DFT results

Li$_2$NiIn (F$\bar{4}$3m, #216), +2.4% (111) biaxial strain, out-of-plane dimension fixed / SevenNet-0 (machine-learned potential) / strain energy: 6.831 meV atom⁻¹ / ⟨σ$_∥$⟩ (tension positive): 2.806 GPa